Task: estimate the WC result for HfGeSi (space group F222) (remark: doubtful: it includes the strain energy of another functional's geometry).
Answer: E_form -0.54 eV/atom

Task: estimate the SevenNet-0 (machine-learned potential) result for Cs2AgAuO2 (space group C2/m) (1 + 1 superlattice).
Answer: E_form -0.85 eV/atom

Q: What does DFT (r2SCAN) give for CsNaAu2 (space group P4/mmm)?
A: The E_form is -0.29 eV/atom.

Q: What does PET-OMAD-S (machine-learned potential) give for ScAlB2N4 (space group P3m1) (2 + 2 superlattice)?
A: The E_form is -0.93 eV/atom.